{"compound": "gas-phase proton-transfer reaction Pt(CH3)(NH2)(CO)2 + NH3 → Pt(NH2)2(CO)2 + CH4", "method": "ωB97X-D3(BJ)", "Pt-N distance (new bond in the first product) [Å]": 2.00, "Pt-N Mayer bond order (new bond in the first product)": 0.88, "Hirshfeld charge on the Pt in the first product [e]": 0.35, "H-C distance (new bond in the second product) [Å]": 1.10, "H-C Mayer bond order (new bond in the second product)": 1.00}